First-principles data

At the rev-vdW-DF2//r2SCAN+rVV10 level, the etch step (*N)2(*NH)SiF + HF(g) → (*N)(*NH)SiF2 + *NH (HF breaking the Si-N back bond (to *N)) on amorphous Si3N4 with 4.3 F and 4.3 NH per nm² (at the Si that starts bonded to F at 1.59, N at 1.69, N at 1.80 and N at 1.84 Å, whose 1.80 Å bond breaks, 1.16 nm² cell) (remark: not checked against measurements; a ligand bridges two atoms, which the equation doesn't show; its edge-sharing tetrahedra may be unusually reactive; one patch of a glass that a learned potential made; one site of one small amorphous model; the surface is metastable, as it has a lower form) shows a relative energy of the product (separated reactants = 0) of -0.09 eV.
According to DFT-HSE06, the Al-decorated O vacancy (2 adjacent Hf replaced with 2 Al) in the vicinity of the a-HfO2-on-a-InGaZnO4 interface (0.0 angstroms inside the HfO2 (amorphous) from interface 1) (remark: one site in one model; the defect moves or rebonds away from this site) has a net spin magnetic moment in charge state +1 of 1 μB and a Hirshfeld spin population of the most spin-polarized atom, O, charge state +1 of 0.65 μB.
At the RPBE//r2SCAN+rVV10 level, the reaction Ga-O-H* + SiH(NMe2)3 → Ga-O-SiH(NMe2)2* + HNMe2 (next cycle's ligand exchange; following O-H* + GaMe3 → O-GaMe2* + CH4 and then O-GaMe2* + H2O → O-GaMe(OH)* + CH4 and then O-GaMe(OH)* + H2O → O-Ga(OH)2* + CH4; the grafted Ga is bonded to one O and one OH of the surface) on hydroxylated α-cristobalite SiO2(101) (single silanols, 4.9 OH/nm²) (simulation box cross-sectional area: 1.63 nm2) (remark: not checked against measurements; the starting surface has a lower form) shows a reaction energy from separated reactants to separated products of -0.74 eV and a ΔE from infinitely separated reactants to infinitely separated products for the best of the sites tested of -0.71 eV.
At the HSE06 on r2SCAN geometries level, a Zn atom (bonded to 5 O; 3.19 Å from the defect) at interstitial H (charge -1; as a hydroxyl; nearest metals Zn at 2.5 Å, In at 2.8 Å, In at 3.0 Å, In at 3.1 Å and Zn at 3.2 Å) in a-In–Ga–Zn–O with cation ratio In:Ga:Zn = 2:1:2 (remark: such values missed their lab check; a learned potential made the glass; metals trap two of the electrons, and in HSE06 such forms are almost never as stable as charge +1) shows a ⁶⁷Zn NMR quadrupolar coupling parameter C_Q of 22.0 MHz.
At the rev-vdW-DF2 level, an ordered monolayer of the phosphonic acid C6H6F9O3P (R-PO(OH)2 → RPO3H* + H*, R = 1H,1H,2H,2H-perfluorohexyl, H* on a surface anion) on adsorbate-free anatase TiO2(101) (grafting density 3.45 molecules/nm², 2 per simulation cell) (remark: this kind of calculation missed its lab check; such changes were mostly too negative) shows a ΔΦ (vacuum level shift, no band bending) of 0.44 eV.
According to G0W0@ωB97X-D3(BJ)//ωB97X-D3(BJ), gaseous MoCpMe(CO) (name: carbonyl(cyclopentadienyl)(methyl)molybdenum) (remark: not checked against measurements; a ground state's spin is unsure) has an IE of occupied level 7, numbered from the top with degenerate levels merged of 9.9 eV, an IE of occupied level 8, numbered from the top with degenerate levels merged of 10.2 eV, an IE of occupied level 9, numbered from the top with degenerate levels merged of 10.5 eV, an IE of occupied level 10, numbered from the top with degenerate levels merged of 13.1 eV, an IE of occupied level 11, numbered from the top with degenerate levels merged of 13.5 eV and an IE of occupied level 12, numbered from the top with degenerate levels merged of 13.7 eV.
At the r2SCAN+rVV10 level, the reaction MoOCl4 → MoOCl3* + Cl* (dissociative adsorption) on Al(111) clean surface (slab model with a 1.10 nm² lateral cell) shows a change in zero-point energy on adsorption, before reaction of 0.00 eV.
At the HSE06-D3(BJ)//r2SCAN+rVV10 with a ωB97M-V cluster correction level, the reaction Si-H* + PCl3 → Si-PCl2* + HCl (ligand exchange on a hydrogen-ended surface) on Si(100)-2×1 fully terminated by H–Si–Si–H dimers (simulation box cross-sectional area: 1.18 nm2) (remark: not checked against measurements) shows an energy change on reactant adsorption (adsorbed minus separated) of -0.40 eV, a reaction energy from separated reactants to separated products of -0.25 eV, an E(adsorbed products before desorption) − E(separated reactants) of -0.44 eV and a gaseous product desorption energy of 0.18 eV.
According to r2SCAN+rVV10, P42/nmc tetragonal ZrO2, Ca on 6.25% of cation sites, compensating O vacancies on 3.12% of O sites (coherent with the (001) plane of the polar phase at 0% biaxial strain, in its own most stable orientation, one SQS supercell (Zr30Ca2O62)) (remark: the tetragonal cell is distorted, and is tetragonal only on average) has a density of 5.791 g/cm3 and an effective infrared-active mode frequency of 254 cm^-1.
At the r2SCAN+rVV10 level, the ligand transfer F* + Zn(C2H5)2 → C2H5* + ZnF(C2H5), which hands C2H5 to a top La atom (originally bonded to 9 F) on (0001)-oriented LaF3 surface (periodic surface cell, 1.33 nm² in area) shows a ZPE correction to the activation energy from the adsorbed state of -0.06 eV, a ZPE correction to the transition-state energy (vs. separated reactants) of -0.02 eV, a ZPVE correction to the adsorption energy before reaction of 0.04 eV and a ZPE correction to the reaction energy (separated reactants → separated products) of 0.00 eV.
At the RPBE//r2SCAN+rVV10 level, the reaction La* + 3 Cl* + 2 HBr(g) → La vacancy + LaClBr2(g) + 2 HCl(g) at a top La atom (originally bonded to 8 Cl) on (10-10)-oriented LaCl3 surface (periodic surface cell, 1.96 nm² in area) (remark: r2SCAN+rVV10 missed its lab check on which materials etch) shows a ΔE_rxn per atom removed (overall reaction) of 2.12 eV.
According to HISS + transition-state theory with a kT/h prefactor, germanium dangling bond with two Ge neighbors and one O neighbor, near the interface between Ge(001) and SiO2 (0.6 Å into the Ge from interface 1, total charge 0, reaction: Ge• + HCl → Ge-Cl + H) (remark: one path at one site in one model; a route with other bond changes is lower; the released atom ends up bonded, not free; an end point may not be fully relaxed; may include a change elsewhere in the stack; more than one step, with one saddle converged; not checked against measurements) has a log10 of the ZPE-corrected reverse rate constant in s⁻¹ at 125 °C of 2.3 and a log10 of the ZPE-corrected reverse rate constant in s⁻¹ at 400 °C of 6.8.